{"formula": "CsGeClI2", "sg": "P4/mmm, tetragonal", "xc": "DFT-PBEsol", "calculated bandgap energy [eV]": 0.23}
{"formula": "SnSi2", "sg": "I-4m2, tetragonal", "case": "+1.6% biaxial strain parallel to (110)", "xc": "hybrid DFT (HSE06)", "calculated smallest direct gap [eV]": 0.900}
{"formula": "Al4P2BiSb", "sg": "Pmm2, orthorhombic", "case": "uniaxial ε_[010] = +2.4%, ε⊥ = 0", "xc": "PBE0", "calculated smallest direct gap [eV]": 1.426}
{"formula": "HfZrO4", "sg": "Pc, monoclinic", "case": "-0.5% biaxial strain parallel to (001)", "xc": "DFT-PBEsol", "me* [m0]": 1.76}
{"formula": "Ag2PNS4", "sg": "Cm, monoclinic", "case": "+1.6% biaxial strain parallel to (001)", "xc": "PBE+D3(BJ)", "maximum first-shell bond length around nitrogen [Å]": 1.645, "lattice strain Δd/d0 of the (001) planes [%]": -2.028}
{"formula": "CuBiCl4", "sg": "C2/m, monoclinic", "xc": "SevenNet-l3i5+D3(BJ) (machine-learned potential)", "lowest optical-branch frequency at the BZ center (negative for an imaginary mode) [cm-1]": -83.88}
{"formula": "TiNb", "sg": "Pm-3m", "xc": "DFT-PBE", "enthalpy of formation [eV per atom]": 0.08}
{"formula": "RbHgCl3", "sg": "Pm-3m", "xc": "PET-MAD-S 1.6 (machine-learned potential)", "bulk modulus K [GPa]": 32}
{"formula": "α-SnO", "sg": "P4/nmm, tetragonal", "case": "-3.6% biaxial strain parallel to (001)", "xc": "PBE+D3(BJ)", "lattice strain Δd/d0 of the (001) planes [%]": 1.910}
{"formula": "TaTe2", "case": "sheet", "xc": "DFT-PBEsol", "mean nearest-neighbour (NN) spacing [Å]": 2.781, "geometric thickness (center to center of the outermost atoms) [Å]": 3.651, "lattice parameter a [Å]": 3.634, "average Ta-site bond length (6 nearest neighbors) [Å]": 2.781}
{"formula": "TiAl2", "sg": "Cmmm, orthorhombic", "case": "uniaxial ε_[010] = +2%, ε⊥ = 0", "xc": "DFT (LDA)", "N(E) within ~0.2 eV of EF [states/eV per atom]": 0.443, "ΔE vs. the undeformed cell [meV per atom]": 3.915, "uniaxial stress σ (positive in tension) [GPa]": 4.360}
{"formula": "SrTaNO2", "sg": "C2/m", "xc": "HSE06@PBE", "calculated bandgap energy [eV]": 2.50, "measured": "SrTaNO2 (I4/mcm): band gap 2.1 eV"}
{"formula": "SnPt3S2Se6", "case": "sheet, +0.8% uniaxial strain along the shortest lattice vector", "xc": "DFT-PBEsol", "E_vac − E_CBM [eV]": 4.63}
{"formula": "Th2N2S", "sg": "I4/mmm", "xc": "DFT-PBEsol", "remark": "doubtful: the cell is unstable against strain in DFT", "elastic modulus C11 [GPa]": 213.9, "elastic modulus C12 [GPa]": 59.67, "elastic modulus C13 [GPa]": 36.35, "elastic modulus C33 [GPa]": 133.8, "elastic modulus C44 [GPa]": -10.32}
{"formula": "Co2Pt3Si10", "sg": "I4/mmm, tetragonal", "case": "at a pressure of 6 GPa", "xc": "DFT (r2SCAN)", "N(E) within ~0.4 eV of EF [states/eV per atom]": 0.155}
{"formula": "LiLa2FeO6", "sg": "R-3, rhombohedral", "case": "-1.2% biaxial strain parallel to (0001)", "xc": "DFT (r2SCAN)", "lattice strain Δd/d0 of the (0001) planes [%]": 0.793}